Calculated properties

[DD-RSH-CAM] tetragonal hafnium oxide, tin at the hafnium position: distance from the Sn atom to its nearest neighbour, O (charge 0) = 1.99 Å, displacement of the Sn atom from the lattice site (charge 0) = 0.03 Å, distance from the Sn atom to its nearest neighbour, O (charge -2) = 2.36 Å, displacement of the Sn atom from the lattice site (charge -2) = 0.00 Å